Computed values

compound & space group & method & result \\
\hline
FeIrRh2 & Cmmm, #65 & r²SCAN & states at the Fermi level per eV per atom of its element (Fe 3d) 0.71; states at the Fermi level per eV per atom of its element (Rh 4d) 0.75; states at the Fermi level per eV per atom of its element (Ir 5d) 0.95 \\
ZrZnGaAl & Pmmm & r²SCAN & states at the Fermi level per eV per atom of its element (Zr 4d) 0.50; states at the Fermi level per eV per atom of its element (Zn 3d) 0.010; states at the Fermi level per eV per atom of its element (Ga 4s) 0.010; states at the Fermi level per eV per atom of its element (Ga 4p) 0.13; states at the Fermi level per eV per atom of its element (Al 3p) 0.12 \\
AgBCaNi3 & P6/mmm, #191 & r²SCAN & states at the Fermi level per eV per atom of its element (Ca 3d) 0.15; states at the Fermi level per eV per atom of its element (Ni 3d) 0.28; states at the Fermi level per eV per atom of its element (Ag 4d) 0.049; states at the Fermi level per eV per atom of its element (B 2p) 0.21 \\
Ba2P3Pd3 & Immm, #71 & r²SCAN & states at the Fermi level per eV per atom of its element (Ba 5d) 0.20; states at the Fermi level per eV per atom of its element (Pd 4d) 0.25; states at the Fermi level per eV per atom of its element (P 3p) 0.37 \\
CaPd2Sr4 & Ima2, #46 & r²SCAN & states at the Fermi level per eV per atom of its element (Sr 4d) 0.56; states at the Fermi level per eV per atom of its element (Ca 3d) 0.39; states at the Fermi level per eV per atom of its element (Pd 4d) 0.056 \\
CrMnVW & F-43m, #216 & r²SCAN & states at the Fermi level per eV per atom of its element (V 3d) 0.36; states at the Fermi level per eV per atom of its element (W 5d) 0.25; states at the Fermi level per eV per atom of its element (Cr 3d) 0.33; states at the Fermi level per eV per atom of its element (Mn 3d) 0.30 \\
La3MgN & Pmmm & r2SCAN+rVV10 & states at the Fermi level per eV per atom of its element (La 5d) 1.18; states at the Fermi level per eV per atom of its element (La 4f) 0.10; states at the Fermi level per eV per atom of its element (N 2p) 0.15 \\
Pd3Zn8 & C2/m & r²SCAN & states at the Fermi level per eV per atom of its element (Pd 4d) 0.13; states at the Fermi level per eV per atom of its element (Zn 3d) 0.006 \\
La4RuZn & C2/c & r²SCAN & states at the Fermi level per eV per atom of its element (La 5d) 1.17; states at the Fermi level per eV per atom of its element (La 4f) 0.10; states at the Fermi level per eV per atom of its element (Ru 4d) 0.25; states at the Fermi level per eV per atom of its element (Zn 3d) 0.021 \\
AlBi2La & P6/mmm, #191 & r2SCAN+rVV10 & states at the Fermi level per eV per atom of its element (La 5d) 0.13; states at the Fermi level per eV per atom of its element (La 4f) 0.054; states at the Fermi level per eV per atom of its element (Al 3p) 0.22; states at the Fermi level per eV per atom of its element (Bi 6s) 0.018; states at the Fermi level per eV per atom of its element (Bi 6p) 0.27 \\
CuGd2In3Pt2Y & Amm2, #38 & r²SCAN & states at the Fermi level per eV per atom of its element (In 5p) 0.53 \\
Ca2Cl2Cu2O4Yb & I4/mmm, #139 & r2SCAN+U & states at the Fermi level per eV per atom of its element (Ca 3d) 0.013; states at the Fermi level per eV per atom of its element (Yb 5d) 0.005; states at the Fermi level per eV per atom of its element (Yb 4f) 4.86; states at the Fermi level per eV per atom of its element (Cu 3d) 0.22; states at the Fermi level per eV per atom of its element (O 2p) 0.10; states at the Fermi level per eV per atom of its element (Cl 3p) 0.003 \\
AlGa2Ge2RuSc3 & Amm2, #38 & r²SCAN & states at the Fermi level per eV per atom of its element (Sc 3d) 0.42; states at the Fermi level per eV per atom of its element (Ru 4d) 0.21; states at the Fermi level per eV per atom of its element (Ga 4s) 0.016; states at the Fermi level per eV per atom of its element (Ga 4p) 0.11; states at the Fermi level per eV per atom of its element (Al 3p) 0.095; states at the Fermi level per eV per atom of its element (Ge 4s) 0.004 \\
Al4Ce & I4/mmm, #139 & r²SCAN & states at the Fermi level per eV per atom of its element (Ce 5d) 0.88; states at the Fermi level per eV per atom of its element (Ce 4f) 1.27; states at the Fermi level per eV per atom of its element (Al 3p) 0.25 \\
Au2Ga2Ni & P21/m, #11 & r²SCAN & states at the Fermi level per eV per atom of its element (Ni 3d) 0.54; states at the Fermi level per eV per atom of its element (Au 5d) 0.082; states at the Fermi level per eV per atom of its element (Ga 4s) 0.079; states at the Fermi level per eV per atom of its element (Ga 4p) 0.32 \\
IrNiRuTa & Pmmm, #47 & r²SCAN & states at the Fermi level per eV per atom of its element (Ta 5d) 0.17; states at the Fermi level per eV per atom of its element (Ni 3d) 0.46; states at the Fermi level per eV per atom of its element (Ru 4d) 0.79; states at the Fermi level per eV per atom of its element (Ir 5d) 0.59 \\